DFT results

Al₂Ga₂La(114) surface in I4/mmm; DFT-r2SCAN; γ_surf: 0.89 J m⁻²
GeRaS₃(010) surface in P2₁/c; r2SCAN+rVV10 (remark: perhaps lowered by a distortion); γ_surf: 0.50 J m⁻²
NaCdAlF6 in Pnma, (001) surface; DFT-r2SCAN; γ_surf: 0.58 J m⁻²
GaGeNi₄(001) surface in Pmc2₁, without spin polarization; r2SCAN+rVV10; γ_surf: 2.10 J m⁻²